DFT results

Formula	Space group	System	Theory	Largest ratio of power factor to scattering time at 300 K [×10¹⁰ W/(m K² s)]	Largest ratio of power factor to scattering time at 600 K [×10¹⁰ W/(m K² s)]	Largest ratio of power factor to scattering time at 900 K [×10¹⁰ W/(m K² s)]
monoclinic BaSi7N10	Pc	holes	r2SCAN + spin-orbit coupling	11	17	19